Compound, Space group, Case, Theory, Result
SrGeO3, P-1, "O_i, at the defect's most favorable μ limit", r2SCAN with HSE06 band edges, formation energy with Fermi level at valence band top (charge +1) 0.97 eV; formation energy with Fermi level at valence band top (charge 0) 2.14 eV; formation energy with Fermi level at valence band top (charge -1) 5.14 eV; formation energy with Fermi level at valence band top (charge -2) 7.42 eV
AgAlGeO4(100) surface, I-4, "top layer a half layer of O, then O, from the bulk band edges", r²SCAN, ionization energy 7.79 eV